First-principles data

[r²SCAN] HfFeIrGa (F-43m, cubic) (remark: without LO-TO splitting): ω_max(Γ) = 221 1/cm
[r2SCAN+U] AgCrF5 (C2/m) (remark: has imaginary modes; without LO-TO splitting): ω_max(Γ) = 540 1/cm
[r²SCAN] Hf3Al2 (P42/mnm, tetragonal) (remark: without LO-TO splitting): ω_max(Γ) = 406 1/cm
[r2SCAN+rVV10] Bi2In2Se5 (P-3m1, trigonal) (remark: has imaginary modes; without LO-TO splitting): ω_max(Γ) = 174 1/cm
[r²SCAN] HoSeF (Pnma, orthorhombic) (remark: without LO-TO splitting): ω_max(Γ) = 474 1/cm
[r2SCAN+rVV10] Ba4SbPO (I4mm) (remark: without LO-TO splitting): ω_max(Γ) = 272 1/cm
[r2SCAN+U] Ag2ZnNiF6 (P-1) (remark: without LO-TO splitting): ω_max(Γ) = 518 1/cm
[r2SCAN+rVV10] AuF (P21/m, monoclinic) (remark: without LO-TO splitting): ω_max(Γ) = 427 1/cm
[r²SCAN] YHg (Pm-3m, cubic) (remark: without LO-TO splitting): ω_max(Γ) = 98 1/cm
[r²SCAN] Gd2Si2O7 (P21/c, monoclinic) (remark: without LO-TO splitting): ω_max(Γ) = 1105 1/cm
[r2SCAN+rVV10] Mg(NH3)2Cl2 (Imma, orthorhombic) (remark: without LO-TO splitting): ω_max(Γ) = 3520 1/cm
[r²SCAN] CsHS2O7 (P-1, triclinic) (remark: without LO-TO splitting): ω_max(Γ) = 2804 1/cm
[r²SCAN] Sr2RhO4 (I41/acd, tetragonal) (remark: without LO-TO splitting): ω_max(Γ) = 660 1/cm
[r2SCAN+rVV10] SnSb4Se7 (P-3m1, trigonal) (remark: without LO-TO splitting): ω_max(Γ) = 207 1/cm
[r²SCAN] Zr6C3N2 (C2/m, monoclinic) (remark: without LO-TO splitting): ω_max(Γ) = 636 1/cm
[r²SCAN] YbCuBi (P63mc, hexagonal) (remark: without LO-TO splitting): ω_max(Γ) = 148 1/cm
[r2SCAN+rVV10] Sb2TeS2 (C2/m, monoclinic) (remark: without LO-TO splitting): ω_max(Γ) = 308 1/cm
[r2SCAN+rVV10] Ge2Te3 (P-31m) (remark: without LO-TO splitting): ω_max(Γ) = 271 1/cm
[r2SCAN+U] CrSnRuO6 (P42nm) (remark: without LO-TO splitting): ω_max(Γ) = 762 1/cm
[r²SCAN] Ag4TeO5 (I4/m, tetragonal) (remark: without LO-TO splitting): ω_max(Γ) = 684 1/cm
[r2SCAN+U] FeHfF6 (Immm, orthorhombic) (remark: has imaginary modes; without LO-TO splitting): ω_max(Γ) = 665 1/cm
[r2SCAN+rVV10] Lu(OH)2Cl (P21/m) (remark: without LO-TO splitting): ω_max(Γ) = 3688 1/cm
[r2SCAN+U] YMn7O12 (Im-3, cubic) (remark: has imaginary modes; without LO-TO splitting): ω_max(Γ) = 587 1/cm
[r2SCAN+U] FeS2O6 (P-1, triclinic) (remark: without LO-TO splitting): ω_max(Γ) = 1222 1/cm
[r²SCAN] SrZnIrO5 (C2/c) (remark: without LO-TO splitting): ω_max(Γ) = 798 1/cm
[r²SCAN] Ta3O6N (Cm, monoclinic) (remark: has imaginary modes; without LO-TO splitting): ω_max(Γ) = 1039 1/cm
[r²SCAN] Ta6S (C2/c) (remark: without LO-TO splitting): ω_max(Γ) = 393 1/cm
[r2SCAN+rVV10] double perovskite Cs2NaHoCl6 (remark: without LO-TO splitting): ω_max(Γ) = 299 1/cm
[r²SCAN] Cr23C6-type Co23B6 (remark: without LO-TO splitting): ω_max(Γ) = 582 1/cm
[r2SCAN+U] Cr5(PO4)4 (P-1, triclinic) (remark: without LO-TO splitting): ω_max(Γ) = 1190 1/cm
[r2SCAN+rVV10] CsSmSiS4 (P212121, orthorhombic) (remark: without LO-TO splitting): ω_max(Γ) = 570 1/cm
[r²SCAN] MgPt5As (P4/mmm, tetragonal) (remark: without LO-TO splitting): ω_max(Γ) = 268 1/cm